the study of doping limits (r²SCAN, against HSE06's band edges) predicts that CuCdAlS3 in C222 has a Fermi-level limit for hole doping, measured upward from the top of the valence band of 0.33 eV, an n-type pinning energy below the CBM of 0.69 eV and a lower of the n-type and p-type doping limits of 0.33 eV.
r²SCAN+rVV10 predicts that PtGeTe in P213 has a modulus of elasticity in shear of 76 GPa and a Young's modulus E of 191 GPa.
r²SCAN+rVV10 predicts that Hf2TcIn in P4/mmm has a modulus of elasticity in shear of 75 GPa and a Young's modulus E of 192 GPa.
r²SCAN+rVV10 gives the (10-13) surface of FeZrCl6 in P-31c a surface energy per unit area of 0.3 J m-2.
r²SCAN, against HSE06's band edges predicts that Ca replacing Sc in Sc2Ti2O7 in C2/m has an EC − ED of 4.61 eV, an acceptor ionization energy of 1.10 eV and a depth of the deepest CTL from the closest band edge of 1.10 eV.
r²SCAN predicts that the (110) surface of Hf4CoBi2 in I4/mcm (spin-unpolarized) has a surface energy per unit area of 0.8 J m-2.
r²SCAN+rVV10 gives Co7Pt3 in C2/m a net magnetization of 1.5 μ_B/atom.
r²SCAN predicts that Ni3Zn in I4/mmm has a net magnetization of 0.4 μ_B/atom.